According to r2SCAN+rVV10, Li2IrCl6 (R-3) has a V/N of 20.5 A^3/atom.
According to r2SCAN+U+rVV10, KSrCu₂Cl₆ (P1̄) has a V/N of 29.0 A^3/atom.